* Na6CdO4 in No. 137: HSE06 calculated least direct gap 2.85 eV, calculated band gap with spin-orbit coupling 2.83 eV
* LiMnP2S6 in No. 5: HSE06 calculated least direct gap 1.03 eV